First-principles data

| Formula | Symmetry | Theory | Density-of-states mass of the electrons in HSE06 [mₑ] |
|---|---|---|---|
| cubic zinc hexafluorostannate (ZnSnF6) | Fm-3m | HSE06 with spin-orbit coupling where it matters, at 300 K | 0.46 |